Ho5Ni2Te2 (Cmcm) (no spin) was studied in HSE06, where its average volume per atom equals 25.9 Å³/atom.